rutile germanium(IV) oxide, Tc<sub>Ge</sub> defect, spin magnetic moments of 1 and 2 μB in charge states +2 and +1, respectively by HSE06 → ΔQ (+2/+1) 0.97 amu^½ Å, ΔR<sub>max</sub> between charge states +2 and +1 0.07 angstrom
monoclinic hafnium(IV) oxide, W<sub>i</sub> defect, spin magnetic moments of 0 and 1 μB in charge states +2 and +1, respectively by HSE06 → ΔQ (+2/+1) 6.49 amu^½ Å, ΔR<sub>max</sub> between charge states +2 and +1 0.37 angstrom
α-quartz silicon(IV) oxide, S<sub>O</sub>-H<sub>i</sub> associate, total spin moment of 1 μB in the 0 charge state and 0 μB in the -1 charge state, with a metastable structure in the -1 charge state by HSE06 (remark: one charge is never the lowest (negative U)) → ΔQ (0/-1) 4.07 amu^½ Å, ΔR<sub>max</sub> between charge states 0 and -1 0.69 angstrom
diamond cubic elemental silicon [Fd-3m], Zn<sub>Si</sub>-Cr<sub>i</sub> associate, spin magnetic moments of 3 and 4 μB in charge states +1 and 0, respectively by r²SCAN → ΔQ (+1/0) 1.12 amu^½ Å, ΔR<sub>max</sub> between charge states +1 and 0 0.07 angstrom
4H-carborundum [P6<sub>3</sub>mc], S<sub>C</sub>-H<sub>i</sub> associate, at a cubic (k) C lattice site, total spin moment 0 μB in the +3 charge state and 1 μB in the +2 charge state by HISS (remark: it has rearranged away from the named sites; one charge is never the lowest (negative U); the pair isn't bound at some charges) → ΔQ (+3/+2) 1.76 amu^½ Å, ΔR<sub>max</sub> between charge states +3 and +2 1.04 angstrom
wurtzite gallium mononitride, Al<sub>Ga</sub>-P<sub>N</sub> associate, spin magnetic moments of 1 and 0 μB in charge states +1 and 0, respectively by r²SCAN (remark: the pair isn't bound at some charges; one charge would lose its carrier to a band; depends on the cell's size) → ΔQ (+1/0) 0.74 amu^½ Å, ΔR<sub>max</sub> between charge states +1 and 0 0.04 angstrom
monoclinic zirconium(IV) oxide [P2<sub>1</sub>/c], Ni<sub>Zr</sub> defect, total spin moment of 2 μB in the +2 charge state and 1 μB in the +1 charge state, with a metastable structure in the +2 charge state by DD-r2SCAN (remark: the same atoms are lower as another defect) → ΔQ (+2/+1) 2.65 amu^½ Å, ΔR<sub>max</sub> between charge states +2 and +1 0.17 angstrom
diamond (carbon), Co<sub>C</sub> defect, spin magnetic moments of 1 and 2 μB in charge states 0 and -1, respectively by HISS → ΔQ (0/-1) 0.86 amu^½ Å, ΔR<sub>max</sub> between charge states 0 and -1 0.09 angstrom
β-gallium sesquioxide, Ti<sub>Ga</sub>-V<sub>O</sub> associate, mean bond lengths 2.00 Å to the 6 O neighbours of the Ga site and 2.01 Å to the 4 Ga neighbours of the O site, net magnetization 1 μB at charge +2 and 0 μB at charge +1, metastable configuration of charge +1 by DD-r2SCAN (remark: one charge is never the lowest (negative U); it has rearranged away from the named sites; the pair isn't bound at some charges) → ΔQ (+2/+1) 12.14 amu^½ Å, ΔR<sub>max</sub> between charge states +2 and +1 1.34 angstrom
h-boron nitride, V<sub>B</sub> defect, total spin moment of 1 μB in the -2 charge state and 0 μB in the -3 charge state, with a metastable structure in the -3 charge state by HISS (remark: an unsure charge correction) → ΔQ (-2/-3) 1.86 amu^½ Å, ΔR<sub>max</sub> between charge states -2 and -3 0.31 angstrom
wurtzite ZnO [P63mc], Ru on Zn's site, net spin 1 μB at charge +3 and 0 μB at charge +2 by DD-r2SCAN → ΔQ (+3/+2) 2.37 amu^½ Å, ΔR<sub>max</sub> between charge states +3 and +2 0.16 angstrom
ZB gallium monoarsenide, O<sub>As</sub>-V<sub>As</sub> associate, spin magnetic moments of 0 and 1 μB in charge states 0 and -1, respectively by HSE06 (remark: one charge is never the lowest (negative U); the same atoms are lower as another defect) → ΔQ (0/-1) 4.32 amu^½ Å, ΔR<sub>max</sub> between charge states 0 and -1 0.43 angstrom